Simulation summary

* In6PAs2Sb3 in Cm, +1% biaxial strain in the (100) plane: GGA-PBE electronic density of states near the Fermi level (within about 0.4 eV) 0.443 states/eV per atom, strain energy Es 0.695 meV per atom, average in-plane stress (σxx + σyy)/2 (tensile > 0) 0.775 GPa
* Cd2ZnTe3 in Cm, monoclinic, [001] axis strained uniaxially by -0.5%: GGA-PBE atomic volume 33.9 Å3/atom
* YGa3Al2N6 in P3m1: PET-OMAD-S (machine-learned potential) single-crystal elastic constant C11 284.3 GPa, single-crystal elastic constant C12 106.5 GPa, single-crystal elastic constant C13 89.88 GPa, single-crystal elastic constant C33 324.2 GPa, single-crystal elastic constant C44 -71.52 GPa
* GaInAlN3 in P4mm, tetragonal: r²SCAN calculated bandgap energy 0.20 eV
* ordered AlAs0.5Sb0.5 in R3m, rhombohedral: GGA-PBEsol (remark: without LO-TO splitting) highest optical phonon frequency at Γ 362 cm⁻¹
* PbGa5P4 in R3m: SevenNet-0 (machine-learned potential) single-crystal elastic constant C44 9.24 GPa, νH 0.374, longitudinal wave velocity of the polycrystalline aggregate 3.843 km/s, aggregate shear-wave velocity VS 1.724 km/s, elastic Debye temperature θD 204.6 K
* L11 CoPt in R-3m, no spin: GGA-PBE electronic density of states near the Fermi level (within about 0.4 eV) 2.120 states/eV per atom
* ordered MgSi0.5Ge0.5O3 in Cm, monoclinic: LDA calculated minimum direct band gap 3.244 eV
* CuGeO2 in Cmc21, orthorhombic: GGA-PBE atomic volume 12.3 Å3/atom
* lanthanum scandate (LaScO3) in P3m1, trigonal, at 8 GPa: r²SCAN (remark: doubtful) mh* (harmonic average over directions) 2.179 m_0
* rock-salt hafnium monoboride: GGA-PBE density ρ 11.07 g/cm3, mean nearest-neighbour (NN) spacing 2.422 angstrom, unit cell dimension a 4.843 angstrom, mean bond length between the B site and its 6 nearest neighbours 2.422 angstrom [observed: density 12.8 g/cm³ (cubic), a = 4.62 Å (NaCl type (B1), phase has wide homogeneity range, X-ray diffraction)]
* HfMo2N3 in C2/m, monoclinic, C2/m site ordering, fraction of unlike pairs = 33%: PW91 (remark: doubtful: it includes the strain energy of another functional's geometry) heat of formation -0.77 eV atom⁻¹
* CdI2, sheet: vdW-DF-C09 (remark: without LO-TO splitting) highest optical phonon frequency at Γ 185 cm⁻¹
* WSSe, isolated sheet, under an in-plane biaxial strain of +1%: GGA-PBE strain energy Es 2.774 meV per atom, mean in-plane stress (σxx + σyy)/2 (negative in compression) 1.510 N/m
* ordered GaSe0.25S0.75 in P3m1, trigonal, +1% (0001) biaxial strain: PBE+D3(BJ) atomic volume 22.5 Å3/atom
* CoSbO3 in P4mm, tetragonal, +0.8% (001) biaxial strain: rev-vdW-DF2 calculated bandgap energy 0.71 eV